Calculated properties

When TiBi2CaO6 in R3 is calculated with r2SCAN meta-GGA, the hole effective mass mh* in the (001) plane is 6.4 mₑ and the hole effective mass along the c axis is 7.0 mₑ.